[r2SCAN] (100) Sc2Pt2In surface (space group P4/mbm), outermost layer Pt, subsurface Sc: work function Φ = 4.01 eV
[r2SCAN] CaLaMgZn (space group P4mm), (100) surface, ending in MgZn over CaLa: work function Φ = 3.59 eV